{"formula": "α-Al2O3", "case": "missing oxygen atom complexed with a zinc-on-aluminum substitution (v_O–Zn_Al), charge 0, spin 1/2, about C1 symmetry, nucleus: Al with 5 O at 1.83 to 1.95 Å, 3.09 Å from the atom with the most spin", "xc": "hybrid DFT (HSE06)", "remark": "the isotropic part lacks core polarization", "isotropic component of the aluminum-27 hyperfine interaction [MHz]": 135, "²⁷Al dipolar hyperfine coupling b (A∥ = a_iso + 2b) [MHz]": 12.9}
{"formula": "wurtzite AlN", "case": "oxygen-on-nitrogen substitution complexed with an oxygen-on-nitrogen substitution (O_N–O_N), charge -1, spin 1/2, about C1 symmetry, nucleus: Al with 3 N at 1.94 to 1.98 Å and 1 Al at 2.54 Å, 3.0 Å from the atom with the most spin", "xc": "DD-PBE0 on HSE06 geometries", "remark": "this charge is never the stable one; the isotropic part lacks core polarization", "isotropic component of the aluminum-27 hyperfine interaction [MHz]": -69.8, "²⁷Al dipolar hyperfine coupling b (A∥ = a_iso + 2b) [MHz]": 12.4}